Au$_2$O$_3$ (space group Fdd2, no. 43) by r2SCANh => calculated band gap E$_g$ 2.2 eV
BSe (space group R3m, no. 160) by HSE06+D3 => calculated band gap E$_g$ 2.4 eV
B$_2$LaNa$_3$O$_6$ (space group P2$_1$/c, no. 14) by hybrid DFT (HSE06) => calculated band gap E$_g$ 5.4 eV
HfO$_5$W (space group P-1, no. 2), start: r²SCAN by GW (G₀W₀@r2SCAN) => calculated band gap E$_g$ 4.8 eV
Mg2As2Te2S3 (space group P-3m1) by r2SCAN+rVV10 => calculated band gap E$_g$ 1.3 eV
diopside (CaMgSi2O6) (space group C2/c) by DFT (r2SCAN) => calculated band gap E$_g$ 6.0 eV
Ba$_2$Te$_4$Th (space group Pbam, no. 55) by hybrid DFT (HSE06) => calculated band gap E$_g$ 2.0 eV
F$_6$GeN$_2$O$_8$S$_2$ (space group C2/m, no. 12) by hybrid DFT (HSE06) => calculated band gap E$_g$ 3.4 eV